Simulation summary

1. C₈H₂₄Cl₂AuN₄O₈ [P-1]: rVV10 cell volume per atom 9.1 A^3/atom